First-principles data

formula & symmetry & system & method & remark & result \\
\hline
bare MgO(100) facet & - & reaction Si2Cl6 → SiCl3* + SiCl3* (dissociative adsorption; SiCl3 = trichlorosilyl), A = 1.41 nm² per surface cell & r2SCAN+rVV10 & not checked against measurements & energy of the product relative to the separated reactants -1.44 eV \\
fluorinated monoclinic HfO2(-111), with 18.3 F per nm² & - & band of the Hf-F stretch of F bonded to three Hf (mixed with the skeletal bend at Hf bonded to four F and three O; skeletal bend at Hf bonded to five F and three O; 3 modes per cell), in-plane cell area of 1.3 nm² & PBEsol & not checked against measurements; less sure, as it couples to atoms that were held; rough, from few k-points & per-cell infrared absorption intensity summed over x and y in the surface plane 310 km/mol \\
Ge(001)-(2×1):Cl & - & reaction GeCl2(g) + Cl* → GeCl3* (insertion in a surface bond) at a surface Ge atom, A = 2.56 nm² per surface cell & ωB97M-V//r2SCAN+rVV10 with a CCSD(T) cluster correction & not checked against measurements & forward reaction barrier from the adsorbed state 0.70 eV; apparent activation energy (TS relative to the separated reactants) 0.37 eV; reverse activation energy 1.29 eV; E_a,overall (largest energy increase from any state to a later one) 0.70 eV \\
HZO & #7 & yttrium–tantalum defect pair (YZr–TaHf), polar orthorhombic phase, Hf and Zr in alternate (001) planes, charge 0, atom: O with 1 Ta at 1.96 Å, 1 Zr at 2.16 Å and 1 Y at 2.19 Å, 2.0 Å from the defect & PBEsol ΔSCF on r2SCAN geometries & such values missed their lab check & oxygen 1s core-electron binding energy minus its value at the same site in the defect-free lattice 0.08 eV; O 1s core-level binding energy shift relative to the average over O sites in the perfect crystal -0.15 eV \\
Se/Se-interfaced GaSe-type In2SSe bilayer, atomic planes S-In-In-Se-Se-In-In-S from the bottom, sliding AbbA BccB to AbbA CaaC & - & sites labeled bottom to top, uppercase for anions and lowercase for cations & optB86b-vdW & not checked against measurements; sensitive to the choice of valence shells & binding energy per area between adjacent layers 19.04 meV/Å²; sliding barrier ΔE 17.78 meV per unit cell; interlayer sliding barrier per unit area 1.319 meV/Å²; peak shear stress between the layers 290 MPa \\
O migration toward the surface in the Si-terminated hexagonal MoSi2(10-11) slab & - & surface coverage of 9.8 O atoms per nm², 7 per supercell, most weakly adsorbed atom going from its most favorable site no deeper than 2.15 Å to its most favorable surface site, the rest left on the surface & rev-vdW-DF2 & not checked against measurements; the layer reconstructs the surface, and other reconstructions may be lower; a whole plane shifted sideways, so it may depend on the slab's size; metastable, as a structure with a displaced host atom lies lower & pre-exp. factor (300 °C) 8.8e+12 s⁻¹ \\
a-InZnO (In:Zn = 5:1) & - & Zn atom (bonded to 5 O; 3.79 Å from the defect) at an O vacancy (charge +2; the missing O was bonded to 4 In; nearest metals In at 2.3 Å, In at 2.7 Å, In at 2.7 Å, In at 2.9 Å and In at 3.5 Å) & HSE06 on r2SCAN geometries & such values missed their lab check; a learned potential made the glass; includes a lasting rearrangement of the glass & nuclear quadrupole coupling constant C_Q of ⁶⁷Zn -16.8 MHz \\
reaction Ir(EtCp)(chd)* + O* → Ir(chd)* + cyclo[C(CH2CH3)(O)CHCHCHCH]* on Ir(111) precovered with 7.4 O per nm² & - & 1.61 nm² cell, chd: 1,3-cyclohexadiene & harmonic transition-state theory on RPBE//rev-vdW-DF2 & includes a transfer of charge that depends on the cell, and is probably overstated; an adsorbed state may be short-lived; the path may rise further; only an estimate, as no saddle converged; may be too fast, as any rise to the separated fragments isn't counted & log10 of the forward rate constant in s⁻¹ at 200 °C, per site at unit coverages -11.1; log10 of the forward rate constant in s⁻¹ at 300 °C, per site at unit coverages -6.8; log10 of the forward rate constant in s⁻¹ at 400 °C, per site at unit coverages -3.9 \\
Pt diffusion along the Cu(111)/N-terminated TiN(111) coincidence interface & - & 4:3 coincidence cell, rotation angle 30°, TiN strained by -2.4% and -2.4% & r2SCAN & this method missed its lab check; an idealized interface & Q ∥ [-101] (incl. any defect formation) 1.74 eV; Q ∥ [1-21] (incl. any defect formation) 1.74 eV; activation energy difference relative to bulk diffusion, along the easiest direction -0.57 eV; effective boundary activation energy with segregation, Q_gb + E_seg, minus the bulk activation energy (lowest-Q direction) -0.55 eV \\
gas-phase oxidative addition Cu(hfac) + N2H4 → Cu(hfac)(NH2)2 & - & hfac: hexafluoroacetylacetonate & r2SCAN-D4//ωB97X-D3(BJ) & the same calculation in ωB97M-V missed its lab check on activation energies; spin-contaminated & enthalpy of activation at 298 K (singlet pathway, from separated reactants) -50.1 kJ/mol \\
perovskite-phase KNbO3 & - & (111)-oriented film under +2% biaxial strain, space group Cm & G0W0@PBEsol on r2SCAN+rVV10 geometries & not checked against measurements & calculated band-gap energy 4.11 eV \\
α-cristobalite SiO2(101) with 4.9 single silanols per nm² & - & reaction O-SiH(NMe2)2* + glycol → O-SiH(NMe2)(OCH2CH2OH)* + HNMe2 (co-reactant's ligand exchange; following O-H* + SiH(NMe2)3 → O-SiH(NMe2)2* + HNMe2; the grafted Si is bonded to one O of the surface), 1.63 nm² cell & r2SCAN+rVV10 & - & calculated HOMO–LUMO gap of the thin slab before reaction (including surface states) 4.43 eV; calculated band gap of the thin slab after the reaction step (surface states included, any gas-phase product removed) 4.65 eV \\